Simulation summary

According to r2SCAN, a free-standing 2D crystal of SnMoS4 (under an in-plane biaxial strain of +0.8%) has a ΔE vs. the undeformed cell of 1.056 meV atom⁻¹ and an average in-plane stress (tensile positive) of 0.696 N/m.
According to HSE06, magnesium metasilicate post-perovskite (space group Cmcm) ((001) in-plane biaxial strain of -1%) has a calculated direct band gap of 7.319 eV, a median of the energy distribution of optical transitions of 15.96 eV, a ΔE vs. the undeformed cell of 3.013 meV atom⁻¹ and a direction-averaged in-plane stress σip (positive for tension) of -5.691 GPa. In the lab, unstrained MgSiO3 (enstatite, Pbca) shows a band gap of 8.8 eV (300 K, normal-incidence specular reflectance).
According to mBEEF, MgSc2Co (space group P4/mmm) has an E_f of -0.30 eV per atom.
At the PET-OMat-S (machine-learned potential) level, Sr2Co2CP2 (space group C2/m) shows an E_f of -0.60 eV per atom.